Calculated properties

Compound, Symmetry, Method, Static permittivity that screens a point charge
CsRaBiTeO6, R-3m, PBEsol, 37.6
orthorhombic Zr3N4, -, r2SCAN, 56.3